Fe6GeSi (P4/mmm), (101) slab, top layer half a plane of Fe, then 2 Fe and GeSi / r²SCAN / surface relaxation Δz of the outer Fe atoms (relative to the slab center, outward positive) -0.24 Å